First-principles data

Compound & Symmetry & System & Theory & Calculated band gap Eg [eV] \\
\hline
SnPtS2TeSe & C2/m, No. 12 & - & MVS & 0.9 \\
Rh2SnPb3 & Pn-3m, No. 224 & - & LDA (VWN) & 0.0 \\
WMoRuPt & Pmmm, No. 47 & - & optPBE-vdW & 0.0 \\
AgNi2AlO4 & I-42m, No. 121 & +2.4% biaxial (110) strain at constant perpendicular cell length & PBEsol+DMFT & 2.1 \\